First-principles data

| compound | symmetry | theory | total magnetic moment per atom [Bohr magnetons per atom] |
|---|---|---|---|
| Be7Se2Br10 | C222 | GGA-PBE | 0.00 |